First-principles data

Formula	System	Functional	Remark	Result
germanium-doped ZrO2 in the polar Pca2_1 phase, Ge on 6.25% of cation sites	(001) layer, +1% biaxial strain, one quasi-random Zr30Ge2O64 structure, lowest polarization-inversion path found with no constraint on the path, 32 formula units	r2SCAN	not checked against measurements	switching barrier 2.7 meV per formula unit
polar Pca2₁ HfO2 containing Ba on 3.12% of cation sites together with compensating O-site vacancies on 1.56% of O sites	-3% biaxially strained (111) film, disorder represented by a single Hf31BaO63 SQS, concerted polarization flip along the tetragonal pathway	LDA	not checked against measurements; the tetragonal structure is no minimum here, so the path may pass by others	switching barrier 89.1 meV per formula unit; energy of the reversed state relative to the start, with the dopants left in place 78.6 meV per formula unit; spontaneous polarization (half the charge switched along c) 58.8 μC/cm²
Sn-doped polar orthorhombic (Pca2_1) Hf0.5Zr0.5O2 with Sn on 6.25% of the cation sites and uncompensated vacancies on 3.12% of the O sites	zero stress, single Hf15Zr15Sn2O62 SQS, homogeneous polarization switching via Pbcm, O ions crossing the cation planes	r2SCAN	not checked against measurements	switching barrier 142.3 meV per formula unit; energy of the reversed state relative to the start, with the dopants left in place 2.2 meV per formula unit; spontaneous polarization (half the charge switched along c) 67.8 μC/cm²
wurtzite AlN with Y on 8.33% of the cation sites, with the dopants confined to every second basal plane	stress-free, Al44Y4N48 cell, lowest unconstrained path found for polarization reversal in 48 formula units	r²SCAN+rVV10	not checked against measurements	switching barrier 82.4 meV per formula unit
polar orthorhombic (Pca21) HfO2 with Ca on 3.12% of the cation sites and compensating vacancies on 1.56% of the O sites	(111) film at +3% biaxial strain, one quasi-random Hf31CaO63 cell, uniform polarization reversal with oxygen crossing the cation planes, through Pbcm	LDA	not checked against measurements	switching barrier 172.3 meV per formula unit; energy of the reversed state relative to the start, with the dopants left in place -2.0 meV per formula unit; spontaneous polarization (half the charge switched along c) 72.6 μC/cm²
polar Pca2₁ Hf0.5Zr0.5O2 containing Yb on 6.25% of cation sites together with compensating O-site vacancies on 1.56% of O sites	0 GPa, one Hf15Zr15Yb2O63 quasirandom supercell, lowest of the unconstrained ferroelectric switching paths found, 32 formula units	r2SCAN	not checked against measurements	switching barrier 41.1 meV per formula unit
cerium-doped Hf0.5Zr0.5O2 in the polar Pca2_1 phase, Ce on 6.25% of cation sites	(001) layer, +2% biaxial strain, one quasi-random Hf15Zr15Ce2O64 structure, lowest polarization-inversion path found with no constraint on the path, 32 formula units	HSE06 on r²SCAN+rVV10 geometries	not checked against measurements; the path passes a structure below both polar states; its saddle is one of uniform reversal	switching barrier 6.3 meV per formula unit
wurtzite AlN with Er on 8.33% of the cation sites	stress-free, one quasi-random Al44Er4N48 cell, uniform polarization reversal through the layered hexagonal structure	r²SCAN+rVV10	not checked against measurements	switching barrier 215.1 meV per formula unit; energy of the reversed state relative to the start, with the dopants left in place 0.5 meV per formula unit; spontaneous polarization (half the charge switched along c) 127.5 μC/cm²
tin-doped ZrO2 in the polar Pca2_1 phase, Sn on 6.25% of cation sites	zero stress, single Zr30Sn2O64 SQS, homogeneous polarization switching via Pbcm, O ions crossing the cation planes	LDA	not checked against measurements	switching barrier 130.1 meV per formula unit; energy of the reversed state relative to the start, with the dopants left in place 0.2 meV per formula unit; spontaneous polarization (half the charge switched along c) 67.6 μC/cm²
polar orthorhombic (Pca21) HfO2 with Ce on 6.25% of the cation sites	(111) film at +1% biaxial strain, one quasi-random Hf30Ce2O64 cell, lowest unconstrained path found for polarization reversal in 32 formula units	r²SCAN+rVV10	not checked against measurements	switching barrier 59.1 meV per formula unit
wurtzite GaN co-doped with Ca (16.7% of cation sites) and Ti (16.7% of cation sites)	0 GPa, one Ga32Ca8Ti8N48 quasirandom supercell, lowest of the unconstrained ferroelectric switching paths found, 48 formula units	LDA	not checked against measurements	switching barrier 69.7 meV per formula unit
polar orthorhombic (Pca2_1) HfO2, Sc on 6.25% of cation sites, compensating O vacancies on 1.56% of O sites, uncompensated O vacancies on 1.56% of O sites	zero external stress, one special quasi-random Hf30Sc2O62 cell, domain-wall-free switching with interchange of the spacer and polar layers	r²SCAN+rVV10	not checked against measurements; another path to the same state is lower	switching barrier 106.9 meV per formula unit
o-HfO2 (Pca2₁, polar)	(111) film, -2% biaxial strain, lowest-barrier unconstrained switching path found, 32 f.u.	r²SCAN+rVV10	not checked against measurements	switching barrier 29.3 meV per formula unit
polar Pca2₁ ZrO2 containing Mg on 3.12% of cation sites together with compensating O-site vacancies on 1.56% of O sites	ε = -1% (biaxial), (111) film, Zr31MgO63 SQS supercell, uniform P reversal, oxygen moving across the cation planes via a Pbcm structure	PBEsol	not checked against measurements	switching barrier 125.2 meV per formula unit; energy of the reversed state relative to the start, with the dopants left in place 0.2 meV per formula unit; spontaneous polarization (half the charge switched along c) 64.5 μC/cm²
polar Pca2₁ ZrO2 containing Cr on 12.5% of cation sites together with compensating O-site vacancies on 3.12% of O sites	zero stress, single Zr28Cr4O62 SQS, homogeneous polarization switching via Pbcm, O ions crossing the cation planes	LDA	not checked against measurements; includes an atom's hop to another site	switching barrier 149.0 meV per formula unit; energy of the reversed state relative to the start, with the dopants left in place 21.9 meV per formula unit; spontaneous polarization (half the charge switched along c) 75.7 μC/cm²
wurtzite GaN with Y on 33.3% of the cation sites	(0001) film at -3% biaxial strain, one quasi-random Ga32Y16N48 cell, uniform polarization reversal through the layered hexagonal structure	LDA	not checked against measurements	switching barrier 434.3 meV per formula unit; energy of the reversed state relative to the start, with the dopants left in place 2.5 meV per formula unit
gadolinium-doped wurtzite AlN (25% of cation sites)	no applied stress, one quasirandom Al36Gd12N48 supercell, single-domain homogeneous reversal by way of the h-BN-type structure	r²SCAN+rVV10	not checked against measurements	switching barrier 277.4 meV per formula unit; energy of the reversed state relative to the start, with the dopants left in place 12.2 meV per formula unit
polar Pca2₁ Hf0.5Zr0.5O2 containing Y on 6.25% of cation sites together with compensating O-site vacancies on 1.56% of O sites	(001) layer, +2% biaxial strain, one quasi-random Hf15Zr15Y2O63 structure, lowest polarization-inversion path found with no constraint on the path, 32 formula units	LDA	not checked against measurements; the path passes a structure below both polar states; may be too low; its saddle is one of uniform reversal	switching barrier 17.0 meV per formula unit
polar Pca2₁ HfO2 containing B on 12.5% of cation sites together with compensating O-site vacancies on 3.12% of O sites	0 GPa, one Hf28B4O62 quasirandom supercell, lowest of the unconstrained ferroelectric switching paths found, 32 formula units	PBEsol	not checked against measurements; the saddle is unconfirmed	switching barrier 48.4 meV per formula unit
polar orthorhombic (Pca21) HfO2 with Ti on 6.25% of the cation sites	(111) film at +2% biaxial strain, one quasi-random Hf30Ti2O64 cell, uniform polarization reversal with the polar and spacer layers swapping roles	LDA	not checked against measurements	switching barrier 81.3 meV per formula unit; energy of the reversed state relative to the start, with the dopants left in place 0.0 meV per formula unit; spontaneous polarization (half the charge switched along c) 50.7 μC/cm²
polar Pca2₁ phase of HfO2 with 3.12 cat.% In and 3.12 cat.% Nb	zero stress, single Hf30InNbO64 SQS, homogeneous polarization switching via Pbcm, O ions crossing the cation planes	LDA	not checked against measurements	switching barrier 159.4 meV per formula unit; energy of the reversed state relative to the start, with the dopants left in place 0.0 meV per formula unit; spontaneous polarization (half the charge switched along c) 67.4 μC/cm²
HfO2 in the polar orthorhombic Pca2₁ phase with Sr on 6.25% of the cation sublattice, layered by filling adjacent cation planes ⊥ b in turn, and charge-compensating vacancies on 3.12% of O sites	mechanically free, Hf30Sr2O62 cell, homogeneous polarization reversal along the pathway through the tetragonal polymorph	r2SCAN	not checked against measurements; the tetragonal structure is no minimum here, so the path may pass by others	switching barrier 99.0 meV per formula unit; energy of the reversed state relative to the start, with the dopants left in place 45.4 meV per formula unit; spontaneous polarization (half the charge switched along c) 42.3 μC/cm²
polar Pca2₁ HfO2 containing Mg on 3.12% of cation sites together with compensating O-site vacancies on 1.56% of O sites	unstressed, one Hf31MgO63 SQS, uniform polarization inversion, polar → tetragonal → reversed polar	PBEsol	not checked against measurements	switching barrier 62.3 meV per formula unit; energy of the reversed state relative to the start, with the dopants left in place 8.6 meV per formula unit; spontaneous polarization (half the charge switched along c) 50.5 μC/cm²
o-HfO2:Ce (Pca2₁, 12.5% of cations) with the dopants filling successive neighbouring cation planes stacked along [100]	stress-free conditions, Hf28Ce4O64 computational cell, 32 formula units reversing polarization by the lowest-barrier unconstrained path located	r²SCAN+rVV10	not checked against measurements	switching barrier 55.5 meV per formula unit
polar Pca2₁ Hf0.5Zr0.5O2 containing La on 6.25% of cation sites together with compensating O-site vacancies on 1.56% of O sites	ε = -3% (biaxial), (001) film, Hf15Zr15La2O63 SQS supercell, uniform P reversal, oxygen moving across the cation planes via a Pbcm structure	r²SCAN+rVV10	not checked against measurements	switching barrier 105.5 meV per formula unit; energy of the reversed state relative to the start, with the dopants left in place 6.0 meV per formula unit; spontaneous polarization (half the charge switched along c) 62.5 μC/cm²
polar orthorhombic (Pca21) HfO2 with Sc on 6.25% of the cation sites and compensating vacancies on 1.56% of the O sites	(001) film at -3% biaxial strain, one quasi-random Hf30Sc2O63 cell, lowest unconstrained path found for polarization reversal in 32 formula units	PBEsol	not checked against measurements; the path passes a structure below both polar states	switching barrier 24.2 meV per formula unit
germanium-doped Hf0.5Zr0.5O2 in the polar Pca2_1 phase, Ge on 6.25% of cation sites	(001)-oriented film at -3% epitaxial strain, biaxial, one Hf15Zr15Ge2O64 special quasirandom structure, uniform switching in which polar layers become spacers and vice versa	r2SCAN	not checked against measurements	switching barrier 62.0 meV per formula unit; energy of the reversed state relative to the start, with the dopants left in place 2.0 meV per formula unit; spontaneous polarization (half the charge switched along c) 55.5 μC/cm²
polar o-ZrO2 co-doped with cation-site Ta (3.12%) and anion-site N (1.56%)	0 GPa, one Zr31TaO63N quasirandom supercell, lowest of the unconstrained ferroelectric switching paths found, 32 formula units	PBEsol	not checked against measurements; its saddle is one of uniform reversal	switching barrier 40.6 meV per formula unit
cerium-doped Hf0.25Zr0.75O2 in the polar Pca2_1 phase, Ce on 3.12% of cation sites	0 GPa, one Zr24Hf7CeO64 quasirandom supercell, lowest of the unconstrained ferroelectric switching paths found, 32 formula units	LDA	not checked against measurements; its saddle is one of uniform reversal	switching barrier 35.9 meV per formula unit
polar orthorhombic (Pca21) ZrO2 with Gd on 6.25% of the cation sites and compensating vacancies on 1.56% of the O sites	(001) film at -3% biaxial strain, one quasi-random Zr30Gd2O63 cell, uniform polarization reversal with the polar and spacer layers swapping roles	PBEsol	not checked against measurements	switching barrier 26.2 meV per formula unit; energy of the reversed state relative to the start, with the dopants left in place 17.3 meV per formula unit; spontaneous polarization (half the charge switched along c) 54.6 μC/cm²
lutetium-doped wurtzite Al0.75Sc0.25N (2.08% of cation sites)	no applied stress, one quasirandom Al35Sc12LuN48 supercell, single-domain homogeneous reversal by way of the h-BN-type structure	HSE06 on r²SCAN+rVV10 geometries	not checked against measurements	switching barrier 117.2 meV per formula unit
wurtzite-type Al0.75Sc0.25N containing Si at 6.25% of cation sites and charge-balancing cation vacancies at 2.08% of cation sites	no applied stress, one quasirandom Al32Sc12Si3N48 supercell, single-domain homogeneous reversal by way of the h-BN-type structure	HSE06 on r²SCAN+rVV10 geometries	not checked against measurements	switching barrier 136.4 meV per formula unit